{"compound": "ZB gallium arsenide", "system": "Hf substituting for Ga (Hf_Ga), charge 0, spin 1/2, about D2 symmetry, nucleus: Ga with 4 As at 2.44 to 2.46 Å, 4.06 Å from the atom with the most spin, mean of 4 alike", "method": "HSE06", "net spin on the atom (in its Voronoi cell) [electrons]": 0.003, "net s spin on the atom (in its PAW sphere) [electrons]": 0.001}